compound; space group; functional; volume per atom [Å^3/atom]
NdNiPdAl3; No. 194; PBEsol; 16.9